formula	symmetry	system	method	work function [eV]
Pd<sub>4</sub>LaGe<sub>2</sub>(001) surface	P4<sub>2</sub>/mnm	thickness t = 5.9 Å	HSE06	3.65